compound, space group, case, theory, remark, result
orthorhombic palladium monosilicide, "Pnma, No. 62", V_Pd center, RPBE + dilute-defect thermodynamics with r²SCAN vibrations, the same calculation in r2SCAN missed its lab check on diffusion in compounds, "log10 c_eq (per lattice site) at 400 °C, stoichiometric composition -6.0; log10 of the equilibrium defect site fraction (per lattice site) at 400 °C, 0.2 at.% Pd excess -9.6; log10 of the equilibrium defect site fraction (per lattice site) at 400 °C, 0.2 at.% Si excess -3.3"
orthorhombic hafnium monosilicide, "Pnma, No. 62", "Si_Hf center, most stable configuration found", r²SCAN + dilute-defect thermodynamics with r²SCAN vibrations, not checked against measurements, "log10 c_eq (per lattice site) at 400 °C, stoichiometric composition -23.8; log10 of the equilibrium defect site fraction (per lattice site) at 400 °C, 0.2 at.% Hf excess -51.8; log10 of the equilibrium defect site fraction (per lattice site) at 400 °C, 0.2 at.% Si excess -2.7"
cubic osmium monosilicide, "Pm-3m, No. 221", V_Si center, r²SCAN + dilute-defect thermodynamics with r²SCAN vibrations, this method missed its lab check on diffusion in compounds; uses lower magnetic states in which it wasn't relaxed, "log10 c_eq (per lattice site) at 400 °C, stoichiometric composition -6.5; log10 of the equilibrium defect site fraction (per lattice site) at 400 °C, 0.2 at.% Os excess -2.4; log10 of the equilibrium defect site fraction (per lattice site) at 400 °C, 0.2 at.% Si excess -10.6"
W5Si3, I4/mcm, "W vacancy, site of multiplicity 4 and symmetry -42m", r²SCAN + dilute-defect thermodynamics with r²SCAN vibrations, this method missed its lab check on diffusion in compounds, "log10 c_eq (per lattice site) at 400 °C, stoichiometric composition -4.6; log10 of the equilibrium defect site fraction (per lattice site) at 400 °C, 0.2 at.% Si excess -2.3; log10 of the equilibrium defect site fraction (per lattice site) at 400 °C, 0.2 at.% W excess -5.5"
RhSi, Pnma, "interstitial Rh, in an open site, not as a dumbbell, lowest such form found", r²SCAN + dilute-defect thermodynamics with r²SCAN vibrations, not checked against measurements, "log10 c_eq (per lattice site) at 400 °C, stoichiometric composition -21.9; log10 of the equilibrium defect site fraction (per lattice site) at 400 °C, 0.2 at.% Rh excess -12.2; log10 of the equilibrium defect site fraction (per lattice site) at 400 °C, 0.2 at.% Si excess -30.8"
AuAl, P21/m, "Al on Au's site, site of multiplicity 2 and symmetry m, lowest such form found, cell with β = 92°", r²SCAN + dilute-defect thermodynamics with r²SCAN vibrations, not checked against measurements, "log10 c_eq (per lattice site) at 400 °C, stoichiometric composition -6.6; log10 of the equilibrium defect site fraction (per lattice site) at 400 °C, 0.2 at.% Al excess -3.0; log10 of the equilibrium defect site fraction (per lattice site) at 400 °C, 0.2 at.% Au excess -11.4"
CaSi2, R-3m, Si on Ca's site, r²SCAN + dilute-defect thermodynamics with r²SCAN vibrations, not checked against measurements, "log10 c_eq (per lattice site) at 400 °C, stoichiometric composition -12.5; log10 of the equilibrium defect site fraction (per lattice site) at 400 °C, 0.2 at.% Ca excess -25.7; log10 of the equilibrium defect site fraction (per lattice site) at 400 °C, 0.2 at.% Si excess -5.8"
tetragonal zirconium trialuminide, "I4/mmm, No. 139", "Zr_Al center, site symmetry mmm., multiplicity 4, Strukturbericht D0_23", PBEsol + dilute-defect thermodynamics with r²SCAN vibrations, not checked against measurements, "log10 c_eq (per lattice site) at 400 °C, stoichiometric composition -19.7; log10 of the equilibrium defect site fraction (per lattice site) at 400 °C, 0.2 at.% Al excess -29.8; log10 of the equilibrium defect site fraction (per lattice site) at 400 °C, 0.2 at.% Zr excess -10.8"
orthorhombic Cu3Al, "Pmmn, No. 59", "V_Cu center, C_2v site of multiplicity 2, twofold axis along c, lattice parameter a smaller than b", r²SCAN + dilute-defect thermodynamics with r²SCAN vibrations, this method missed its lab check on diffusion in compounds, "log10 c_eq (per lattice site) at 400 °C, stoichiometric composition -7.8; log10 of the equilibrium defect site fraction (per lattice site) at 400 °C, 0.2 at.% Al excess -7.7; log10 of the equilibrium defect site fraction (per lattice site) at 400 °C, 0.2 at.% Cu excess -7.9"
tetragonal Os2Al3, "I4/mmm, No. 139", "Os_Al center, Wyckoff multiplicity 2, site symmetry 4/mmm", r²SCAN + dilute-defect thermodynamics with r²SCAN vibrations, not checked against measurements; uses lower magnetic states in which it wasn't relaxed, "log10 c_eq (per lattice site) at 400 °C, stoichiometric composition -10.9; log10 of the equilibrium defect site fraction (per lattice site) at 400 °C, 0.2 at.% Al excess -19.0; log10 of the equilibrium defect site fraction (per lattice site) at 400 °C, 0.2 at.% Os excess -2.7"
Al2Sc, Fd-3m, Sc on Al's site, PBEsol + dilute-defect thermodynamics with r²SCAN vibrations, not checked against measurements, "log10 c_eq (per lattice site) at 400 °C, stoichiometric composition -9.6; log10 of the equilibrium defect site fraction (per lattice site) at 400 °C, 0.2 at.% Al excess -16.5; log10 of the equilibrium defect site fraction (per lattice site) at 400 °C, 0.2 at.% Sc excess -2.7"
tetragonal niobium trialuminide, "I4/mmm, No. 139", "Al_Nb center, Strukturbericht D0_22", PBEsol + dilute-defect thermodynamics with r²SCAN vibrations, not checked against measurements, "log10 c_eq (per lattice site) at 400 °C, stoichiometric composition -17.9; log10 of the equilibrium defect site fraction (per lattice site) at 400 °C, 0.2 at.% Al excess -4.8; log10 of the equilibrium defect site fraction (per lattice site) at 400 °C, 0.2 at.% Nb excess -27.8"
tetragonal titanium trialuminide, "I4/mmm, No. 139", "V_Ti center, Strukturbericht D0_22", r²SCAN + dilute-defect thermodynamics with r²SCAN vibrations, this method missed its lab check on diffusion in compounds; uses lower magnetic states in which it wasn't relaxed, "log10 c_eq (per lattice site) at 400 °C, stoichiometric composition -10.9; log10 of the equilibrium defect site fraction (per lattice site) at 400 °C, 0.2 at.% Al excess -5.6; log10 of the equilibrium defect site fraction (per lattice site) at 400 °C, 0.2 at.% Ti excess -16.2"
cubic aluminum, "Fm-3m, No. 225", "Al_i center, Al-Al dumbbell on the Al site, approximately along ⟨100⟩", RPBE + dilute-defect thermodynamics with r²SCAN vibrations, not checked against measurements, "lg c_d at thermal equilibrium, 400 °C, c_d per lattice site -14.9"
orthorhombic titanium monosilicide, "Pnma, No. 62", "Si_i center, non-split, open-site interstitial, lowest E_f of those found", r²SCAN + dilute-defect thermodynamics with r²SCAN vibrations, not checked against measurements; uses lower magnetic states in which it wasn't relaxed, "log10 c_eq (per lattice site) at 400 °C, stoichiometric composition -30.6; log10 of the equilibrium defect site fraction (per lattice site) at 400 °C, 0.2 at.% Si excess -19.4; log10 of the equilibrium defect site fraction (per lattice site) at 400 °C, 0.2 at.% Ti excess -41.1"
orthorhombic yttrium monosilicide, "Cmcm, No. 63", "Si_i center, non-split, open-site interstitial, lowest E_f of those found", RPBE + dilute-defect thermodynamics with r²SCAN vibrations, not checked against measurements, "log10 c_eq (per lattice site) at 400 °C, stoichiometric composition -20.4; log10 of the equilibrium defect site fraction (per lattice site) at 400 °C, 0.2 at.% Si excess -13.4; log10 of the equilibrium defect site fraction (per lattice site) at 400 °C, 0.2 at.% Y excess -31.8"
RuSi, Pm-3m, "interstitial Si, in an open site, not as a dumbbell, lowest such form found", r²SCAN + dilute-defect thermodynamics with r²SCAN vibrations, not checked against measurements, "log10 c_eq (per lattice site) at 400 °C, stoichiometric composition -42.7; log10 of the equilibrium defect site fraction (per lattice site) at 400 °C, 0.2 at.% Ru excess -43.1; log10 of the equilibrium defect site fraction (per lattice site) at 400 °C, 0.2 at.% Si excess -42.2"
TiSi2, Fddd, "interstitial Si, Si-Si dumbbell on Si's site, lowest such form found, with a the shortest axis and c the longest", r²SCAN + dilute-defect thermodynamics with r²SCAN vibrations, not checked against measurements, "log10 c_eq (per lattice site) at 400 °C, stoichiometric composition -16.1; log10 of the equilibrium defect site fraction (per lattice site) at 400 °C, 0.2 at.% Si excess -10.1; log10 of the equilibrium defect site fraction (per lattice site) at 400 °C, 0.2 at.% Ti excess -20.7"
hexagonal palladium silicide, "P-62m, No. 189", "Pd_Si center, 2-fold Wyckoff position with site symmetry -6.., lowest-energy such configuration found", PBEsol + dilute-defect thermodynamics with r²SCAN vibrations, "not checked against measurements; the vibrations may not be converged with the k-points; the crystal distorts easily, so it may depend on the cell; may be far off, as the crystal is nearly unstable", "log10 c_eq (per lattice site) at 400 °C, stoichiometric composition -14.3; log10 of the equilibrium defect site fraction (per lattice site) at 400 °C, 0.2 at.% Pd excess -3.2; log10 of the equilibrium defect site fraction (per lattice site) at 400 °C, 0.2 at.% Si excess -25.5"
ScAl, Pm-3m, "interstitial Al, Al-Al dumbbell on Al's site, oriented about ⟨-111⟩", RPBE + dilute-defect thermodynamics with r²SCAN vibrations, not checked against measurements, "log10 c_eq (per lattice site) at 400 °C, stoichiometric composition -19.4; log10 of the equilibrium defect site fraction (per lattice site) at 400 °C, 0.2 at.% Al excess -17.9; log10 of the equilibrium defect site fraction (per lattice site) at 400 °C, 0.2 at.% Sc excess -20.6"
CoSi2, Fm-3m, "Si on Co's site paired with interstitial Co, lowest such form found", RPBE + dilute-defect thermodynamics with r²SCAN vibrations, not checked against measurements; the vibrations may not be converged with the k-points, "log10 c_eq (per lattice site) at 400 °C, stoichiometric composition -11.1; log10 of the equilibrium defect site fraction (per lattice site) at 400 °C, 0.2 at.% Co excess -13.0; log10 of the equilibrium defect site fraction (per lattice site) at 400 °C, 0.2 at.% Si excess -9.8"
orthorhombic Rh2Si, "Pnma, No. 62", "Rh_i center, Rh-Rh dumbbell on the Rh site, approximately along ⟨010⟩", r²SCAN + dilute-defect thermodynamics with r²SCAN vibrations, not checked against measurements, "log10 c_eq (per lattice site) at 400 °C, stoichiometric composition -28.0; log10 of the equilibrium defect site fraction (per lattice site) at 400 °C, 0.2 at.% Rh excess -25.4; log10 of the equilibrium defect site fraction (per lattice site) at 400 °C, 0.2 at.% Si excess -33.2"
Al4Ca, I4/mmm, "Ca on Al's site, site of multiplicity 4 and symmetry 4mm", r²SCAN + dilute-defect thermodynamics with r²SCAN vibrations, not checked against measurements, "log10 c_eq (per lattice site) at 400 °C, stoichiometric composition -24.1; log10 of the equilibrium defect site fraction (per lattice site) at 400 °C, 0.2 at.% Al excess -28.3; log10 of the equilibrium defect site fraction (per lattice site) at 400 °C, 0.2 at.% Ca excess -7.8"
Cu2Al3, P-3m1, "Al vacancy, site of multiplicity 1 and symmetry -3m.", r²SCAN + dilute-defect thermodynamics with r²SCAN vibrations, this method missed its lab check on diffusion in compounds, "log10 c_eq (per lattice site) at 400 °C, stoichiometric composition -4.8; log10 of the equilibrium defect site fraction (per lattice site) at 400 °C, 0.2 at.% Al excess -4.9; log10 of the equilibrium defect site fraction (per lattice site) at 400 °C, 0.2 at.% Cu excess -4.7"